We ran r²SCAN+rVV10 on the (111) HgIn4Te2Se surface (P2/m, #10) and found that its specific surface energy is 0.4 J m⁻². We ran DFT-LDA on ordered Hg0.8Cd0.2Se (I-4m2, #119) and found that its heat of formation is -0.3 eV/atom. When the (0001) surface of Cs3P2I9 (P-3m1) is calculated with the study of adsorption in HSE06 (starting from r²SCAN+rVV10's structures), the CO adsorption energy (HSE06) is -0.06 eV. We ran r2SCAN meta-GGA on NbNi6Te2 (I-4m2) and found that its magnetization M is 0.0 μ_B/atom. We ran r²SCAN+rVV10 on the (20-1) brannerite-type ZnV2O6 surface and found that its specific surface energy is 1.0 J m⁻². When the (110) Ba2AgScO4 surface (P4/mmm, #123) is calculated with r2SCAN meta-GGA, the E_vac − E_VBM is 4.9 eV. When LuBiS3 (R3c, #161) is calculated with r2SCAN meta-GGA (remark: no self-trapped carrier was found), the E_ST(h⁺) is 0.00 eV. When Y6SnS4 (Cmcm) is calculated with r2SCAN meta-GGA, the atomic volume is 24 Å3/atom. We ran the Wannier-Mott model (on r²SCAN's masses and permittivity) on Mg2HgS3 (Fdd2, #43) (remark: by the Wannier-Mott model) and found that its calculated binding energy of the exciton associated with the optical gap is 0.11 eV. When Pd15SnB8 (Cm, #8) is calculated with r2SCAN meta-GGA, the theoretical density is 9.56 g/cm3, the E_hull (compound itself excluded from the hull) is 103 meV per atom, the crystal binding energy relative to isolated atoms is 4.95 eV/atom and the DOS at E_F is 0.24 per eV per atom. We ran r²SCAN+rVV10 on Sn8Po(CN)(SCN)7F8 (Cm) and found that its G-modulus is 6 GPa and its Young's modulus E is 17 GPa. When the (11-2) surface of Ta5W (C2/m) is calculated with r²SCAN+rVV10, the vacuum work function is 4.9 eV.